Simulation summary

Within SevenNet-0 (machine-learned potential), MnRh2Al3 in P4/mmm (+1.5% biaxial strain in (001), no Poisson relaxation) is found to have a lowest optical phonon at the zone centre (negative if imaginary) of 96.68 cm⁻¹.